Simulation summary

Compound & System & Functional & Remark & Result \\
\hline
N on O's site with added H near the interface of amorphous Al2O3 on amorphous InGaZn4O7 & 2.2 Å into the amorphous InGaZn4O7 from interface 1 & TASK & one site in one model; one charge is only metastable; the glass itself may hold the carrier; the passivant doesn't stay bonded at the defect; includes a wider rearrangement of the stack; its depth differs with its charge; the same calculation in HSE06 missed its lab check & transition level above valence band of amorphous InGaZn4O7 (+3/+2) -0.24 eV \\
an O vacancy with added NH near the interface of amorphous HfO2 on amorphous InGaZn4O7 & 0.6 Å into the amorphous InGaZn4O7 from interface 1 & r2SCAN & one site in one model; one charge is only metastable; the glass itself may hold the carrier; the passivant doesn't stay bonded at the defect; includes a wider rearrangement of the stack; the same calculation in HSE06 missed its lab check & transition level above valence band of amorphous InGaZn4O7 (+4/+3) 1.41 eV \\